At the DFT (LDA) level, wurtzite AlN alloyed with Ga and La at 16.7% and 16.7% of the cation sites, respectively (unstressed, disorder represented by a single Al32Ga8La8N48 quasirandom cell) (remark: the same calculation in r2SCAN+rVV10 missed its lab check) shows an ε_xx^∞ (x ⊥ c) of 5.83 and an ε∞ (E ∥ c) of 5.88.
According to DFT (LDA), wurtzite-type Ga0.75Sc0.25N with gadolinium substituted on 12.5% of the cation sites (unstressed, disorder represented by a single Ga30Sc12Gd6N48 quasirandom cell) (remark: the same calculation in r2SCAN+rVV10 missed its lab check) has an ε_xx^∞ (x ⊥ c) of 6.43 and an ε∞ (E ∥ c) of 6.63.
At the DFT-PBEsol level, wurtzite-type AlN with indium on 16.7% of the cation sites, segregated to every second (0001) plane (relaxed lattice, Al40In8N48 simulation cell) (remark: the same calculation in r2SCAN+rVV10 missed its lab check) shows an ε_xx^∞ (x ⊥ c) of 4.98 and an ε∞ (E ∥ c) of 5.24.
At the r2SCAN+rVV10 level, wurtzite-type AlN with scandium substituted on 45.8% of the cation sites (unstressed, disorder represented by a single Al26Sc22N48 quasirandom cell) (remark: this method missed its lab check) shows an ε_xx^∞ (x ⊥ c) of 5.25 and an ε∞ (E ∥ c) of 5.54.
According to DFT (r2SCAN), wurtzite AlN alloyed with Be and Ge at 16.7% and 16.7% of the cation sites, respectively (unstressed, disorder represented by a single Al32Be8Ge8N48 quasirandom cell) (remark: the same calculation in r2SCAN+rVV10 missed its lab check) has an ε_xx^∞ (x ⊥ c) of 4.47 and an ε∞ (E ∥ c) of 4.66.
At the DFT (LDA) level, wurtzite GaN with Ca on 25% of the cation sites and Ge on 25% of the cation sites (stress-free, one quasi-random Ga24Ca12Ge12N48 cell) (remark: the same calculation in r2SCAN+rVV10 missed its lab check) shows an ε_xx^∞ (x ⊥ c) of 6.10 and an ε∞ (E ∥ c) of 6.16.
According to DFT (LDA), wurtzite-type GaN with scandium substituted on 58.3% of the cation sites (unstressed, disorder represented by a single Sc28Ga20N48 quasirandom cell) (remark: the same calculation in r2SCAN+rVV10 missed its lab check) has an ε_xx^∞ (x ⊥ c) of 6.66 and an ε∞ (E ∥ c) of 7.15.
According to DFT (r2SCAN), wurtzite AlN with La on 8.33% of the cation sites ((0001) film at +3% biaxial strain, one quasi-random Al44La4N48 cell) (remark: the same calculation in r2SCAN+rVV10 missed its lab check) has an ε_xx^∞ (x ⊥ c) of 4.72 and an ε∞ (E ∥ c) of 4.81.
At the r2SCAN+rVV10 level, lanthanum-doped wurtzite ZnO (8.33% of the cation sites) with 4.17% compensating cation vacancies (unstressed, disorder represented by a single Zn42La4O48 quasirandom cell) (remark: this method missed its lab check) shows an ε_xx^∞ (x ⊥ c) of 4.26 and an ε∞ (E ∥ c) of 4.37.
According to DFT (r2SCAN), wurtzite GaN alloyed with Mg and Ti at 25% and 25% of the cation sites, respectively (unstressed, disorder represented by a single Ga24Mg12Ti12N48 quasirandom cell) (remark: the same calculation in r2SCAN+rVV10 missed its lab check) has an ε_xx^∞ (x ⊥ c) of 5.84 and an ε∞ (E ∥ c) of 6.05.
According to r2SCAN+rVV10, wurtzite-structure Al0.75Sc0.25N with 6.25% anion-site occupancy by oxygen and 2.08% charge-compensating metal-site vacancies ((0001) film, biaxial strain ε = -3%, one quasi-random cation arrangement in an Al35Sc12N45O3 cell) (remark: this method missed its lab check) has an ε_xx^∞ (x ⊥ c) of 4.64 and an ε∞ (E ∥ c) of 4.80.
At the r2SCAN+rVV10 level, wurtzite AlN with Be on 4.17% of the cation sites and O on 4.17% of the anion sites (stress-free, one quasi-random Al46Be2N46O2 cell) (remark: this method missed its lab check) shows an ε_xx^∞ (x ⊥ c) of 4.13 and an ε∞ (E ∥ c) of 4.32.
At the DFT (r2SCAN) level, wurtzite-type Al0.75Sc0.25N with gallium substituted on 16.7% of the cation sites ((0001) film, biaxial strain ε = -1%, one quasi-random cation arrangement in an Al28Sc12Ga8N48 cell) (remark: the same calculation in r2SCAN+rVV10 missed its lab check) shows an ε_xx^∞ (x ⊥ c) of 4.94 and an ε∞ (E ∥ c) of 5.14.
At the r2SCAN+rVV10 level, wurtzite-type GaN with boron substituted on 8.33% of the cation sites (unstressed, disorder represented by a single Ga44B4N48 quasirandom cell) (remark: this method missed its lab check) shows an ε_xx^∞ (x ⊥ c) of 5.37 and an ε∞ (E ∥ c) of 5.55.
At the DFT (r2SCAN) level, wurtzite GaN alloyed with Zn and Si at 8.33% and 8.33% of the cation sites, respectively ((0001) film, biaxial strain ε = -2%, one quasi-random cation arrangement in a Ga40Zn4Si4N48 cell) (remark: the same calculation in r2SCAN+rVV10 missed its lab check) shows an ε_xx^∞ (x ⊥ c) of 5.21 and an ε∞ (E ∥ c) of 5.55.
According to DFT (LDA), wurtzite AlN with substitutional Zn (8.33% of cations) and substitutional O (8.33% of anions) (unstressed, disorder represented by a single Al44Zn4N44O4 quasirandom cell) (remark: the same calculation in r2SCAN+rVV10 missed its lab check) has an ε_xx^∞ (x ⊥ c) of 4.45 and an ε∞ (E ∥ c) of 4.66.
At the hybrid DFT (HSE06) level, wurtzite AlN with C on 2.08% of the anion sites and O on 2.08% of the anion sites (stress-free, Al48CN46O cell) (remark: the same calculation in r2SCAN+rVV10 missed its lab check) shows an ε_xx^∞ (x ⊥ c) of 4.14 and an ε∞ (E ∥ c) of 4.33.
At the hybrid DFT (HSE06) level, wz-ZnO with 4.17% of the O sites vacant and no compensating defects (relaxed lattice, Zn48O46 simulation cell) (remark: the same calculation in r2SCAN+rVV10 missed its lab check) shows an ε_xx^∞ (x ⊥ c) of 3.97 and an ε∞ (E ∥ c) of 4.04.
At the DFT-PBEsol level, wurtzite-type GaN with boron substituted on 8.33% of the cation sites ((0001) film, biaxial strain ε = -3%, one quasi-random cation arrangement in a Ga44B4N48 cell) (remark: the same calculation in r2SCAN+rVV10 missed its lab check) shows an ε_xx^∞ (x ⊥ c) of 5.59 and an ε∞ (E ∥ c) of 6.08.
At the DFT (LDA) level, wurtzite ZnO with Mg on 66.7% of the cation sites ((0001) film at +2% biaxial strain, one quasi-random Mg32Zn16O48 cell) (remark: the same calculation in r2SCAN+rVV10 missed its lab check) shows an ε_xx^∞ (x ⊥ c) of 3.43 and an ε∞ (E ∥ c) of 3.54.
At the DFT (r2SCAN) level, wurtzite-type GaN with boron substituted on 16.7% of the cation sites ((0001) film, biaxial strain ε = 0%, one quasi-random cation arrangement in a Ga40B8N48 cell) (remark: the same calculation in r2SCAN+rVV10 missed its lab check) shows an ε_xx^∞ (x ⊥ c) of 5.34 and an ε∞ (E ∥ c) of 5.59.
At the r2SCAN+rVV10 level, wurtzite-type Zn0.67Mg0.33O with beryllium substituted on 8.33% of the cation sites (unstressed, disorder represented by a single Zn28Mg16Be4O48 quasirandom cell) (remark: this method missed its lab check) shows an ε_xx^∞ (x ⊥ c) of 3.56 and an ε∞ (E ∥ c) of 3.63.
According to r2SCAN+rVV10, wurtzite GaN with Mg on 16.7% of the cation sites and Zr on 16.7% of the cation sites (stress-free, one quasi-random Ga32Mg8Zr8N48 cell) (remark: this method missed its lab check) has an ε_xx^∞ (x ⊥ c) of 5.75 and an ε∞ (E ∥ c) of 5.91.
According to DFT (r2SCAN), hafnium-doped wurtzite ZnO (2.08% of the cation sites) with 2.08% compensating cation vacancies (unstressed, disorder represented by a single Zn46HfO48 quasirandom cell) (remark: the same calculation in r2SCAN+rVV10 missed its lab check) has an ε_xx^∞ (x ⊥ c) of 4.27 and an ε∞ (E ∥ c) of 4.32.